Calculated properties

- rhombohedral NaF₃ in R3̄m: HLE17 calculated Eg^dir 3.132 eV
- Ag2TeS3 in Cc, (010) surface, 11.4 Å film: HISS+SOC calculated Eg^dir 2.953 eV